Simulation summary

Formula & Symmetry & Case & Functional & Remark & Result \\
\hline
monoclinic HfO2 & P21/c & C on O's site next to Sn on Hf's site, on the O site with 4 Hf neighbours at a mean 2.20 Å, net spin 2 μB at charge 0 and 1 μB at charge -1, in a metastable form at charge 0 & DFT-HSE06 & one charge is never the lowest (negative U); such values missed their lab check & emission width at 0 K (electron capture at charge 0) 0.50 eV \\
beta-Ga$_{2}$O$_{3}$ & C2/m & Al–vacancy complex (AlGa–VO), mean bond lengths 2.00 Å to the 6 O neighbours of the Ga site and 1.87 Å to the 3 Ga neighbours of the O site, net magnetization 1 μB at charge +1 and 0 μB at charge 0, metastable configuration of charge +1 & DFT-HSE06 & one charge is never the lowest (negative U); the pair isn't bound at some charges; the host also self-traps holes; such values missed their lab check & emission width at 0 K (hole capture at charge 0) 0.51 eV \\